At the harmonic transition-state theory on optB88-vdW//rev-vdW-DF2 level, the reaction Ru(Me-amd)2(CO)2* + O* → Ru(Me-amd)(CO)2* + CH3NC(CH3)(O)NCH3* on Ru(0001) (Me-amd: N,N'-dimethylacetamidinate) (remark: the same calculation in rev-vdW-DF2 missed its lab check on barriers; only an estimate, as no saddle converged) shows a log₁₀(k<sub>1</sub>/s⁻¹), forward step, per site with θ = 1 for each adsorbed reactant, T = 200 °C of 1.1, a log₁₀(k<sub>1</sub>/s⁻¹), forward step, per site with θ = 1 for each adsorbed reactant, T = 300 °C of 3.3, a log₁₀(k<sub>1</sub>/s⁻¹), forward step, per site with θ = 1 for each adsorbed reactant, T = 400 °C of 4.9 and a lg(k<sub>rev</sub>/s⁻¹) at 300 °C, site-normalised, unit coverages of 1.6.